Computed values

When Mg3Cd2BeZn2S8 (Cmm2) is calculated with DFT-PBE (remark: doubtful: it includes the strain energy of another functional's geometry), the energy of mixing ΔE_mix (reference states: Mg₃Cd₂Zn₃S₈ and Mg₃Cd₂Be₃S₈, both in space group Cmm2) is -5.319 meV per atom.